First-principles data

LiO<sub>2</sub> (lithium superoxide) [Pbca]; r2SCAN meta-GGA; principal EFG component V<sub>zz</sub> at the Li site 0.24 ×10²¹ V/m²; EFG asymmetry parameter η at the Li site 0.12; Li quadrupolar coupling magnitude 0.234 MHz; highest-frequency Li NQR line 0.118 MHz; principal EFG component V<sub>zz</sub> at the O site -25.2 ×10²¹ V/m²; EFG asymmetry parameter η at the O site 0.84
AuCaIn<sub>3</sub> [I4mm]; r2SCAN meta-GGA; principal EFG component V<sub>zz</sub> at the Ca site 1.95 ×10²¹ V/m²; EFG asymmetry parameter η at the Ca site 0.00; Ca quadrupolar coupling magnitude 1.92 MHz; highest-frequency Ca NQR line 0.412 MHz